Computed values

- MgIn6Sn2 in P-3m1: r²SCAN imaginary part of the dielectric constant due to interband transitions at 0.5 eV 205, imaginary part of the dielectric constant due to interband transitions at 0.75 eV 142, imaginary part of the dielectric constant due to interband transitions at 1 eV 116, imaginary part of the dielectric constant due to interband transitions at 1.25 eV 85, imaginary part of the dielectric constant due to interband transitions at 1.5 eV 52, imaginary part of the dielectric constant due to interband transitions at 2 eV 21